Computed values

We ran revTPSS on the point defect V<sub>Sc</sub><sup>0</sup> (site 2 of 2) in ordered ScGa<sub>0.5</sub>Al<sub>0.5</sub>O<sub>3</sub> in R3 (40-atom cell) and found that its net spin magnetisation per cell is 3 μB and its largest single-site spin moment (m<sub>max</sub>) is 0.373 μB. When the point defect V<sub>As</sub><sup>0</sup> (site 1 of 2) in As<sub>2</sub>BiMg<sub>6</sub>Sb in C2 (30-atom cell) is calculated with r2SCAN, the net spin magnetisation per cell is 0.999 μB and the largest single-site spin moment (m<sub>max</sub>) is 0.071 μB. When the point defect Cu<sub>i</sub><sup>0</sup> in ordered Hf<sub>0.25</sub>Zr<sub>0.75</sub>O<sub>2</sub> in I-42m (24-atom cell) is calculated with PBE, the net spin magnetisation per cell is 1 μB and the largest single-site spin moment (m<sub>max</sub>) is 0.071 μB. We ran PBEsol on the point defect N<sub>O</sub> (site 3 of 3) in ditantalum pentoxide in Pmmn (10% N) (remark: doubtful: the moment doesn't fit the electron count, so bands are partly filled on this k-mesh) and found that its net spin magnetisation per cell is 0.714 μB and its largest single-site spin moment (m<sub>max</sub>) is 0.361 μB.